First-principles data

Formula, Space group, Theory, Result
WBi14O24, #1, DFT-r2SCAN, field gradient Vzz (W) 6.75 ×10²¹ V/m²; field gradient's asymmetry (W) 0.54
Pa2CdO6, #71, DFT-r2SCAN, field gradient Vzz (Cd) 1.35 ×10²¹ V/m²; field gradient's asymmetry (Cd) 0.55; field gradient Vzz (Pa) -5.57 ×10²¹ V/m²; field gradient's asymmetry (Pa) 0.34
Sn3Pd2Sr3, #63, DFT-r2SCAN, field gradient Vzz (Pd) 5.59 ×10²¹ V/m²; field gradient's asymmetry (Pd) 0.29; quadrupole coupling size (Pd) 89.3 MHz; highest NQR line (Pd) 26.3 MHz
Li2B2Se5, C2/c, DFT-r2SCAN, field gradient Vzz (Li) 0.071 ×10²¹ V/m²; field gradient's asymmetry (Li) 0.11; quadrupole coupling size (Li) 0.069 MHz; highest NQR line (Li) 0.034 MHz; field gradient Vzz (B) 0.22 ×10²¹ V/m²; field gradient's asymmetry (B) 0.68
La2RhPt7Ge, Amm2, DFT-r2SCAN, field gradient Vzz (Ge) -5.28 ×10²¹ V/m²; field gradient's asymmetry (Ge) 0.39; quadrupole coupling size (Ge) 25.0 MHz; highest NQR line (Ge) 4.12 MHz
Ir2Mg5Y, #71, DFT-r2SCAN, field gradient Vzz (Y) 12.9 ×10²¹ V/m²; field gradient's asymmetry (Y) 0.06
Ga3Pd2Ca4, #12, DFT-r2SCAN, field gradient Vzz (Pd) 6.47 ×10²¹ V/m²; field gradient's asymmetry (Pd) 0.56; quadrupole coupling size (Pd) 103 MHz; highest NQR line (Pd) 29.4 MHz
Hf6RuIn2, P-62m, DFT-r2SCAN, field gradient Vzz (Ru) 18.0 ×10²¹ V/m²; field gradient's asymmetry (Ru) 0.00; quadrupole coupling size (Ru) 200 MHz; highest NQR line (Ru) 59.9 MHz; field gradient Vzz (In) 16.4 ×10²¹ V/m²; field gradient's asymmetry (In) 0.00
Ga3ZnY2, #44, DFT-r2SCAN, field gradient Vzz (Y) -0.89 ×10²¹ V/m²; field gradient's asymmetry (Y) 0.02; field gradient Vzz (Zn) 5.75 ×10²¹ V/m²; field gradient's asymmetry (Zn) 0.08; quadrupole coupling size (Zn) 17.0 MHz; highest NQR line (Zn) 5.08 MHz
Ca3Ni6PdB2, R-3m, DFT-r2SCAN, field gradient Vzz (Ni) -2.66 ×10²¹ V/m²; field gradient's asymmetry (Ni) 0.75; quadrupole coupling size (Ni) 10.4 MHz; highest NQR line (Ni) 5.68 MHz; field gradient Vzz (Pd) -14.8 ×10²¹ V/m²; field gradient's asymmetry (Pd) 0.00
Rh2SeSBr2, #8, r²SCAN+rVV10, field gradient Vzz (Se) -10.0 ×10²¹ V/m²; field gradient's asymmetry (Se) 0.66; field gradient Vzz (S) -6.52 ×10²¹ V/m²; field gradient's asymmetry (S) 0.47; quadrupole coupling size (S) 10.9 MHz; highest NQR line (S) 5.67 MHz
InPb2CsCl8, #2, r²SCAN+rVV10, field gradient Vzz (In) -4.85 ×10²¹ V/m²; field gradient's asymmetry (In) 0.72; quadrupole coupling size (In) 90.5 MHz; highest NQR line (In) 14.4 MHz
MgRbAsS3, #11, r²SCAN+rVV10, field gradient Vzz (Rb) -4.29 ×10²¹ V/m²; field gradient's asymmetry (Rb) 0.16; quadrupole coupling size (Rb) 13.9 MHz; highest NQR line (Rb) 6.96 MHz; field gradient Vzz (As) -16.4 ×10²¹ V/m²; field gradient's asymmetry (As) 0.05
LuNaCs2As2, #72, r²SCAN+rVV10, field gradient Vzz (As) 6.99 ×10²¹ V/m²; field gradient's asymmetry (As) 0.26; quadrupole coupling size (As) 52.6 MHz; highest NQR line (As) 26.6 MHz
GaPd4As, #62, DFT-r2SCAN, field gradient Vzz (Ga) 6.08 ×10²¹ V/m²; field gradient's asymmetry (Ga) 0.34; quadrupole coupling size (Ga) 25.1 MHz; highest NQR line (Ga) 12.8 MHz; field gradient Vzz (As) -4.10 ×10²¹ V/m²; field gradient's asymmetry (As) 0.07
V2CrTe3Se, #8, DFT-r2SCAN, field gradient Vzz (Cr) -0.32 ×10²¹ V/m²; field gradient's asymmetry (Cr) 0.97; quadrupole coupling size (Cr) 1.16 MHz; highest NQR line (Cr) 0.664 MHz; field gradient Vzz (Se) -4.15 ×10²¹ V/m²; field gradient's asymmetry (Se) 0.22
C8H12Cl4FeN6, #2, r²SCAN+rVV10, field gradient Vzz (Fe) 15.2 ×10²¹ V/m²; field gradient's asymmetry (Fe) 0.40
Mg2Pt4Al3, Cmce, DFT-r2SCAN, field gradient Vzz (Mg) -0.89 ×10²¹ V/m²; field gradient's asymmetry (Mg) 0.93; quadrupole coupling size (Mg) 4.27 MHz; highest NQR line (Mg) 1.14 MHz
AgK2Br4, #123, r²SCAN+rVV10, field gradient Vzz (K) 0.22 ×10²¹ V/m²; field gradient's asymmetry (K) 0.68; quadrupole coupling size (K) 0.315 MHz; highest NQR line (K) 0.169 MHz; field gradient Vzz (Ag) 7.26 ×10²¹ V/m²; field gradient's asymmetry (Ag) 0.00
EuPdIn, Pnma, DFT-r2SCAN, field gradient Vzz (Eu) 6.52 ×10²¹ V/m²; field gradient's asymmetry (Eu) 0.18; quadrupole coupling size (Eu) 142 MHz; highest NQR line (Eu) 42.4 MHz; field gradient Vzz (Pd) 9.06 ×10²¹ V/m²; field gradient's asymmetry (Pd) 0.49
Cs2Li2US4, C2/m, r²SCAN+rVV10, field gradient Vzz (Cs) -7.88 ×10²¹ V/m²; field gradient's asymmetry (Cs) 0.03; quadrupole coupling size (Cs) 0.654 MHz; highest NQR line (Cs) 0.140 MHz; field gradient Vzz (Li) 0.055 ×10²¹ V/m²; field gradient's asymmetry (Li) 0.95
Pb2PdSe2O6Cl2, #14, DFT-r2SCAN, field gradient Vzz (Pb) 12.5 ×10²¹ V/m²; field gradient's asymmetry (Pb) 0.37; field gradient Vzz (Se) -35.0 ×10²¹ V/m²; field gradient's asymmetry (Se) 0.11; field gradient Vzz (Cl) 14.7 ×10²¹ V/m²; field gradient's asymmetry (Cl) 0.10
NbPdPt6, Fmmm, DFT-r2SCAN, field gradient Vzz (Nb) 5.13 ×10²¹ V/m²; field gradient's asymmetry (Nb) 0.60; quadrupole coupling size (Nb) 39.7 MHz; highest NQR line (Nb) 6.42 MHz; field gradient Vzz (Pd) 8.11 ×10²¹ V/m²; field gradient's asymmetry (Pd) 0.34
CuP2Se, #61, r²SCAN+rVV10, field gradient Vzz (Cu) 1.64 ×10²¹ V/m²; field gradient's asymmetry (Cu) 0.87; quadrupole coupling size (Cu) 8.73 MHz; highest NQR line (Cu) 4.88 MHz; field gradient Vzz (Se) 43.9 ×10²¹ V/m²; field gradient's asymmetry (Se) 0.07
K5TlF6, C2/m, DFT-r2SCAN, field gradient Vzz (Tl) 0.35 ×10²¹ V/m²; field gradient's asymmetry (Tl) 0.29
Ga4Ni4Ca, #137, DFT-r2SCAN, field gradient Vzz (Ca) 2.03 ×10²¹ V/m²; field gradient's asymmetry (Ca) 0.00; quadrupole coupling size (Ca) 2.01 MHz; highest NQR line (Ca) 0.430 MHz; field gradient Vzz (Ni) -1.17 ×10²¹ V/m²; field gradient's asymmetry (Ni) 0.04
Pt3Ni, #59, DFT-r2SCAN, field gradient Vzz (Ni) 2.88 ×10²¹ V/m²; field gradient's asymmetry (Ni) 0.02; quadrupole coupling size (Ni) 11.3 MHz; highest NQR line (Ni) 5.64 MHz
Tutton salt Cs2Co(SO4)2·6H2O, -, r²SCAN+U, field gradient Vzz (Cs) 3.25 ×10²¹ V/m²; field gradient's asymmetry (Cs) 0.80; quadrupole coupling size (Cs) 0.270 MHz; highest NQR line (Cs) 0.054 MHz; field gradient Vzz (Co) 10.4 ×10²¹ V/m²; field gradient's asymmetry (Co) 0.25
PdAsO4·H2O, #15, DFT-r2SCAN, field gradient Vzz (H) 2.74 ×10²¹ V/m²; field gradient's asymmetry (H) 0.06; quadrupole coupling size (H) 0.189 MHz; highest NQR line (H) 0.145 MHz; field gradient Vzz (As) -3.18 ×10²¹ V/m²; field gradient's asymmetry (As) 0.28
In5Zn2Sc4, #10, DFT-r2SCAN, field gradient Vzz (Zn) -2.69 ×10²¹ V/m²; field gradient's asymmetry (Zn) 0.10; quadrupole coupling size (Zn) 7.94 MHz; highest NQR line (Zn) 2.38 MHz
Pd9Ni2Mn, #123, DFT-r2SCAN, field gradient Vzz (Mn) -0.15 ×10²¹ V/m²; field gradient's asymmetry (Mn) 0.00; quadrupole coupling size (Mn) 1.23 MHz; highest NQR line (Mn) 0.368 MHz
Ag2CsBrCl2, #11, r²SCAN+rVV10, field gradient Vzz (Br) 14.3 ×10²¹ V/m²; field gradient's asymmetry (Br) 0.51; quadrupole coupling size (Br) 106 MHz; highest NQR line (Br) 55.5 MHz